1. Cu₃MnCa₂As₄ (space group P4̄m2): r2SCAN maximum spin moment within an atomic sphere 3.88 μ_B